{"formula": "Ta2NbSi6", "sg": "No. 21", "xc": "MACE-MPA-0 (machine-learned potential)", "volume per atom [A^3/atom]": 14.5}